First-principles data

Calculations on SrFeCO2 (P4/mmm, No. 123) ([001] axis strained uniaxially by +0.75%) with DFT-PBE yield a density of states within about 0.2 eV of the Fermi energy of 0.344 states/eV per atom, a spin polarisation of the electronic states near the Fermi level of 1.66 %, a largest local spin magnetic moment μ_spin of 2.084 Bohr magnetons, a strain energy Es of 0.617 meV/atom and a uniaxial stress (+ tensile, − compressive) of 2.310 GPa.
Calculations on Pt2PdNiSi4 (Pm, No. 6) with BLYP yield a density of states within about 0.2 eV of the Fermi energy of 0.306 states/eV per atom.
Calculations on Nb2CSi (Pmmn, No. 59) with DFT-r2SCAN yield a density of states within about 0.2 eV of the Fermi energy of 0.508 states/eV per atom.
With PBE+rVV10L, we obtain for InNbS2Se2 (Pm, No. 6) ([001] axis strained uniaxially by +1.5%) (remark: doubtful) a density of states within about 0.2 eV of the Fermi energy of 0.234 states/eV per atom.
With MS2, we obtain for delta-VN a density of states within about 0.2 eV of the Fermi energy of 0.818 states/eV per atom and an average Fermi velocity of 4.301 10⁵ m/s.
Calculations on BaZr3O6 (P4/mmm) with PW91 (remark: doubtful: the cells may be in different spin or electronic states, so their differences needn't come from the stated change) yield a density of states within about 0.2 eV of the Fermi energy of 0.540 states/eV per atom.
Calculations on NbAlN2 (P-3m1, No. 164) (+1.2% (0001) biaxial strain) with DFT-PBE yield a density of states within about 0.2 eV of the Fermi energy of 0.279 states/eV per atom, a strain energy Es of 5.335 meV/atom and a mean in-plane stress σ∥ (positive = tensile) of 7.018 GPa.
With DFT-PBEsol, we obtain for SrCa6Sn (P4/mmm, No. 123) (remark: doubtful: the k-mesh, or the interpolation on it, may be too coarse) a density of states within about 0.2 eV of the Fermi energy of 0.858 states/eV per atom.
Calculations on CuSe (P4/nmm, No. 129) (uniaxially strained by +1.6% along [110], zero transverse strain) with DFT (LDA) yield a density of states within about 0.2 eV of the Fermi energy of 0.687 states/eV per atom and an average Fermi velocity of 4.657 10⁵ m/s.
Calculations on Zintl phase NaTl (+2% (110) biaxial strain) with DFT-PBE yield a density of states within about 0.2 eV of the Fermi energy of 0.442 states/eV per atom, an average Fermi velocity of 6.429 10⁵ m/s, a strain energy Es of 2.469 meV/atom and a mean in-plane stress σ∥ (positive = tensile) of 0.648 GPa.
Calculations on PtCu3Sn4 (P2/m) (+1% biaxial strain in the (010) plane) with DFT (LDA) yield a density of states within about 0.2 eV of the Fermi energy of 0.334 states/eV per atom, a strain energy Es of 1.408 meV/atom and a mean in-plane stress σ∥ (positive = tensile) of 1.147 GPa.
Calculations on NiRhCo2 (R-3m) (on the lattice of IrRhCo2) with DFT-PBE yield a density of states within about 0.2 eV of the Fermi energy of 1.398 states/eV per atom, an average Fermi velocity of 2.743 10⁵ m/s, a spin polarisation of the electronic states near the Fermi level of -68.93 %, a largest local spin magnetic moment μ_spin of 1.894 Bohr magnetons, a directionally averaged bare plasma frequency of 6.085 eV and an intraband plasma energy for polarisation parallel to the basal plane of 6.447 eV.
Calculations on Pd3Fe (R-3m, No. 166) (lattice parameters set to Ni3Fe values) with DFT-PBEsol yield a density of states within about 0.2 eV of the Fermi energy of 0.947 states/eV per atom, an average Fermi velocity of 4.321 10⁵ m/s, a spin polarisation of the electronic states near the Fermi level of 13.14 % and a largest local spin magnetic moment μ_spin of 2.403 Bohr magnetons. Experiment gives unstrained Pd3Fe (Cu3Au type, Pm-3m) an ordered moment of 2.73 μB (for Fe, 300 K, neutron diffraction and magnetization).
With PBE+SOC, we obtain for Ge (remark: doubtful) a density of states within about 0.2 eV of the Fermi energy of 0.028 states/eV per atom.
Calculations on CoPt2Ni (Pmmm) with DFT-r2SCAN yield a density of states within about 0.2 eV of the Fermi energy of 0.942 states/eV per atom, an average Fermi velocity of 3.591 10⁵ m/s, a spin polarisation of the electronic states near the Fermi level of -63.89 % and a largest local spin magnetic moment μ_spin of 2.160 Bohr magnetons.
Calculations on La3Si2 (P4/mbm, No. 127) (-0.8% (001) biaxial strain) with DFT (LDA) yield a density of states within about 0.2 eV of the Fermi energy of 1.114 states/eV per atom, a strain energy Es of 1.297 meV/atom and a mean in-plane stress σ∥ (positive = tensile) of -1.020 GPa.